{"formula": "WPd6In", "sg": "P4/mmm, No. 123", "case": "neutral W vacancy defect, 32-site supercell, all Δμ = 0 relative to the elemental phases", "xc": "DFT (LDA)", "remark": "doubtful: it includes the strain energy of another functional's geometry", "formation energy [eV]": 0.73}
{"formula": "ZrAuIn", "case": "(10-10) film, about 12 Å thick (on the ordered crystal's own axes), with Ag for the outermost Au", "xc": "DFT-r2SCAN", "near-Fermi-level density of states (DOS, window half-width ≈ 0.2 eV) [states/eV per atom]": 0.740}
{"formula": "D019 WIr3", "sg": "P63/mmc", "case": "Ag substituting for Ir, 1 in 18", "xc": "DFT-PBEsol", "substitution energy E_sub [eV]": 2.20}
{"formula": "ZrTiCu2Si4", "sg": "P4mm", "case": "neutral Si interstitial, 32-atom cell", "xc": "BLYP", "near-Fermi-level density of states (DOS, window half-width ≈ 0.4 eV) [states/eV per atom]": 0.251}
{"formula": "Zr2Ti2C3", "sg": "C2/m, No. 12", "xc": "DFT-HSE06", "near-Fermi-level density of states (DOS, window half-width ≈ 0.2 eV) [states/eV per atom]": 0.303}
{"formula": "Mg5Zn4Al4", "sg": "I4/m, No. 87", "xc": "SOGGA", "near-Fermi-level density of states (DOS, window half-width ≈ 0.4 eV) [states/eV per atom]": 0.375}
{"formula": "Au2In6Sn", "sg": "P-3m1", "case": "neutral Au vacancy, 36-atom cell, from the pure elements", "xc": "DFT-HSE06", "remark": "doubtful: it includes the strain energy of another functional's geometry", "formation energy [eV]": 1.29}
{"formula": "CoAuIn3", "sg": "P3m1, No. 156", "case": "(11-20) face, 6.7 Å slab", "xc": "DFT-HSE06", "electron work function [eV]": 4.33}